InGa2Sb3 (Cc) / r²SCAN+rVV10 / E_f -0.2 eV per atom
Lu3Ge4 (#63) / r2SCAN meta-GGA / E_f -0.8 eV per atom
PdBe16Sn15As32 (#81) / r2SCAN meta-GGA / E_f -0.2 eV per atom
TiTa5C6 (#12) / r2SCAN meta-GGA / E_f -0.8 eV per atom
Nb3Be2B4 (Cmmm) / r2SCAN meta-GGA / E_f -0.7 eV per atom
NbV2C2 (#166) / r2SCAN meta-GGA / E_f -0.6 eV per atom
Zr2AlGe (Amm2) / r2SCAN meta-GGA / E_f -0.8 eV per atom
Cu8Si (#139) / r2SCAN meta-GGA / E_f 0.0 eV per atom